DFT results

heavily Tl-doped diamond (Fd-3m, doping concentration 2.8 × 10²¹ cm⁻³, 1.56% of C lattice sites), regularly spaced neutral dopants, constrained to the pristine r2SCAN cell, no SO coupling; TASK on r²SCAN geometries (remark: not checked against measurements; the valence band edge is ill-defined); calculated mean energy of the minority-spin Tl p level in the gap above the valence band edge: 0.88 eV; calculated bottom of the minority-spin thallium p level in the gap above the valence band edge: 0.40 eV; calculated top of the minority-spin Tl p level in the gap above the valence band edge: 1.22 eV; electron filling of the spin-minority Tl p-derived gap level: 80 %; Tl-projected weight of the minority-spin Tl p level within the bandgap: 27 %